According to GGA-PBEsol, a (010) slab of orthorhombic Mo3W [Cmmm] (11.1 Å thin film) (remark: doubtful) has a DOS near EF (about ±0.2 eV) of 0.719 states/eV per atom.